r²SCAN+rVV10//rev-vdW-DF2 run on decomposition of surface-bound SiH(CH₃)₃ to surface-bound Si(CH₃)₃ and H on Ru(0001) with 5.9 coadsorbed CH₃ per nm², 1.02 nm² of surface per periodic cell (remark: the same calculation in rev-vdW-DF2 missed its lab check on clean surfaces' barriers; an adsorbed state may be short-lived) finished: transition-state energy relative to the adsorbed reactant = 0.15 eV
optB88-vdW//rev-vdW-DF2 run on the reaction cyclo[CCH(O)CH2CH2CHCHCH2CH2]* → cyclo[CCH(O)CH2CH2CCHCH2CH2]* + H* on Rh(100) (remark: the same calculation in rev-vdW-DF2 missed its lab check) finished: transition-state energy relative to the adsorbed reactant = 0.35 eV